{"compound": "Cu–Sr pair (neutral atoms, isolated)", "system": "lowest electronic state obtained, classical binary collision, repulsive part of the potential only, energy in the centre-of-mass frame", "method": "scalar-relativistic PBE0", "remark": "not checked against measurements", "momentum-transfer cross section (at 100 eV) [Å²]": 3.85, "momentum-transfer cross section (at 300 eV) [Å²]": 2.41, "momentum-transfer cross section (at 1000 eV) [Å²]": 1.37, "momentum-transfer cross section (at 3000 eV) [Å²]": 0.716}
{"compound": "an isolated pair of neutral Rb and Au atoms", "system": "lowest electronic state found, classical scattering by the repulsive part of the potential, by centre-of-mass energy", "method": "scalar-relativistic Hartree-Fock", "remark": "not checked against measurements", "momentum-transfer cross section (at 100 eV) [Å²]": 5.23, "momentum-transfer cross section (at 300 eV) [Å²]": 3.38, "momentum-transfer cross section (at 1000 eV) [Å²]": 1.95, "momentum-transfer cross section (at 3000 eV) [Å²]": 1.06}
{"compound": "Cl–Xe pair (neutral atoms, isolated)", "system": "lowest electronic state obtained, classical binary collision, repulsive part of the potential only, energy in the centre-of-mass frame", "method": "scalar-relativistic PBE0", "remark": "not checked against measurements", "momentum-transfer cross section (at 100 eV) [Å²]": 4.89, "momentum-transfer cross section (at 300 eV) [Å²]": 2.88, "momentum-transfer cross section (at 1000 eV) [Å²]": 1.41, "momentum-transfer cross section (at 3000 eV) [Å²]": 0.677}
{"compound": "Re–Hg pair (neutral atoms, isolated)", "system": "lowest electronic state obtained, classical binary collision, repulsive part of the potential only, energy in the centre-of-mass frame", "method": "scalar-relativistic LDA", "remark": "not checked against measurements", "momentum-transfer cross section (at 100 eV) [Å²]": 5.71, "momentum-transfer cross section (at 300 eV) [Å²]": 3.77, "momentum-transfer cross section (at 1000 eV) [Å²]": 2.26, "momentum-transfer cross section (at 3000 eV) [Å²]": 1.33}
{"compound": "Zr–Ba pair (neutral atoms, isolated)", "system": "lowest electronic state obtained, classical binary collision, repulsive part of the potential only, energy in the centre-of-mass frame", "method": "scalar-relativistic ωB97M-V", "remark": "not checked against measurements", "momentum-transfer cross section (at 100 eV) [Å²]": 5.79, "momentum-transfer cross section (at 300 eV) [Å²]": 3.62, "momentum-transfer cross section (at 1000 eV) [Å²]": 1.94, "momentum-transfer cross section (at 3000 eV) [Å²]": 1.04}
{"compound": "an isolated pair of neutral Si and Zn atoms", "system": "lowest electronic state found, classical scattering by the repulsive part of the potential, by centre-of-mass energy", "method": "scalar-relativistic PBE0", "remark": "not checked against measurements", "momentum-transfer cross section (at 100 eV) [Å²]": 2.99, "momentum-transfer cross section (at 300 eV) [Å²]": 1.78, "momentum-transfer cross section (at 1000 eV) [Å²]": 0.898, "momentum-transfer cross section (at 3000 eV) [Å²]": 0.417}
{"compound": "an isolated pair of neutral H and I atoms", "system": "lowest electronic state found, classical scattering by the repulsive part of the potential, by centre-of-mass energy", "method": "scalar-relativistic ωB97M-V", "remark": "not checked against measurements", "momentum-transfer cross section (at 100 eV) [Å²]": 1.23, "momentum-transfer cross section (at 300 eV) [Å²]": 0.569, "momentum-transfer cross section (at 1000 eV) [Å²]": 0.210, "momentum-transfer cross section (at 3000 eV) [Å²]": 0.0681}
{"compound": "I–Lu pair (neutral atoms, isolated)", "system": "lowest electronic state obtained, classical binary collision, repulsive part of the potential only, energy in the centre-of-mass frame", "method": "scalar-relativistic ωB97M-V", "remark": "not checked against measurements", "momentum-transfer cross section (at 100 eV) [Å²]": 5.87, "momentum-transfer cross section (at 300 eV) [Å²]": 3.69, "momentum-transfer cross section (at 1000 eV) [Å²]": 2.07, "momentum-transfer cross section (at 3000 eV) [Å²]": 1.16}